Simulation summary

Calculations on Zn2SeTe (R3m) ([0001] axis strained by +3%, remaining dimensions unchanged) with HSE06@PBE yield a computed band gap of 1.2 eV. In the lab, unstrained ZnSe0.5Te0.5 (alloy, F-43m) shows a band gap of 2.12 eV.
Calculations on CoFeB2 (Pmn21) (ε_biax = +1.5% in the (001) plane, all other strains zero) with PBE yield a density of states within about 0.2 eV of the Fermi level of 0.602 states/eV per atom, a spin polarisation near the Fermi level of -65.51 %, a largest spin moment on one atom of 1.332 μB, an energy relative to the unstrained cell of 6.801 meV/atom and a mean in-plane stress, positive in tension of 9.057 GPa.